Calculated properties

DD-PBE0 run on interstitial O2 in a-InGaZnO4 (cooling rate 270 K/ps), adjacent to a void, where the charge 0 state is a triplet O2 molecule with no metal bound to either O (remark: a learned potential made the glass; not checked against measurements, and a related check on crystals missed; one site in one model) finished: effective correlation energy U = 0.04 eV
HISS run on a Si dangling bond (backed by two C and one N) near the interface of nitrided SiO2 on 4H-SiC(11-20), 0.7 Å into the 4H-SiC from interface 1 (remark: one site in one model; the same calculation in HSE06 failed its lab check) finished: effective correlation energy U (negative for negative-U behavior), charge state 0 = 1.58 eV
HSE run on O vacancy close to the Si(001)/SiO2 interface, a-SiO2 side, 0.6 Å from interface 2, site with 2 Si nearest neighbors (remark: one site in one model; this method missed its lab check) finished: effective correlation energy U (negative for negative-U behavior), charge state +1 = -1.37 eV
HSE run on N_O defect in a-In-Ga-Zn-O with a cation ratio of In:Ga:Zn = 4:1:1, mean over 4 sites with 3 In around the replaced O (remark: a learned potential made the glass; not checked against measurements, and a related check on crystals missed; a single hole may be bound too weakly) finished: effective correlation energy U = 0.38 eV
HSE06 (relaxed in HSE06) run on a-In-Ga-Zn-O (In:Ga:Zn = 2:1:3) containing an O_i defect, at a site where it rests at charge 0 as a peroxide ion, with O bonded to Zn at 1.99 Å, Zn at 2.01 Å, Zn at 2.41 Å, and O bonded to Zn at 2.05 Å, Zn at 2.18 Å, In at 2.27 Å (remark: a learned potential made the glass; not checked against measurements, and a related check on crystals missed; one site in one model; includes a lasting rearrangement of the glass) finished: effective correlation energy U = -0.54 eV
HSE run on interstitial H near the interface of SiO2 on Si0.75Ge0.25(001) strained to Si, 6.8 Å into the Si0.75Ge0.25 from interface 2, bonded to 1 Ge + 1 Si at charge +1, bonded to 1 Si at charge -1 (remark: one site in one model; its depth differs with its charge; this method missed its lab check) finished: effective correlation energy U (negative for negative-U behavior), charge state 0 = -0.37 eV
r²SCAN run on near-interface oxygen vacancy in a-ZrO2/a-Al2O3, 2.0 Å from interface 2 in a-Al2O3, coordinated by 3 Al and 1 Zr (remark: one site in one model; includes a wider rearrangement of the stack; not converged with the cell's size; a lower structure may be missing; the same calculation in HSE06 missed its lab check) finished: effective correlation energy U (negative for negative-U behavior), charge state +1 = -1.06 eV
TASK run on an O vacancy near the interface of HfO2/SiO2 on Si(110), 2.2 Å into the amorphous SiO2 from interface 2, the first interface of SiO2 with HfO2, at a site bonded to 1 Hf + 1 Si (remark: one site in one model; the same calculation in HSE06 missed its lab check) finished: effective correlation energy U (negative for negative-U behavior), charge state +1 = 0.51 eV
r²SCAN run on N_O defect in a-In-Ga-Zn-O with a cation ratio of In:Ga:Zn = 10:1:1, on a host O site, original nearest neighbours Ga (1.84 Å), Ga (1.86 Å) and Zn (1.94 Å) (remark: a learned potential made the glass; not checked against measurements, and a related check on crystals missed; a single hole may be bound too weakly; one site in one model; includes a lasting rearrangement of the glass) finished: effective correlation energy U = 0.39 eV
r²SCAN run on a-In-Ga-Zn-O (In:Ga:Zn = 3:1:2) containing an O_i defect, where, in charge state 0, a peroxide bond joins an O lying 1.92 Å from Ga and 1.98 Å from Zn to an O lying 2.02 and 2.09 Å from two Ga atoms (remark: a learned potential made the glass; not checked against measurements, and a related check on crystals missed; a single hole may be bound too weakly; one site in one model) finished: effective correlation energy U = -0.68 eV
HISS run on N_O defect in a-In-Ga-Zn-O with a cation ratio of In:Ga:Zn = 3:1:1, at an O site with original In–O bond lengths of 2.03, 2.06 and 2.09 Å (remark: a learned potential made the glass; not checked against measurements, and a related check on crystals missed; a single hole may be bound too weakly; one site in one model) finished: effective correlation energy U = 0.10 eV
HSE run on intact O2 molecule in the interstitial space of amorphous In–Ga–Zn oxide (In/Ga/Zn = 1/3/6), adjacent to a void, where the charge 0 state is a triplet O2 molecule with no metal bound to either O (remark: a learned potential made the glass; not checked against measurements, and a related check on crystals missed; one site in one model; includes a lasting rearrangement of the glass) finished: effective correlation energy U = 0.16 eV
HSE06 (relaxed in HSE06) run on N on O's site in amorphous Ga-Zn oxide (Ga:Zn = 5:1), at an O site originally bonded to Ga at 1.80 Å, Ga at 1.83 Å, Zn at 2.03 Å (remark: a learned potential made the glass; not checked against measurements, and a related check on crystals missed; one site in one model) finished: effective correlation energy U = -0.13 eV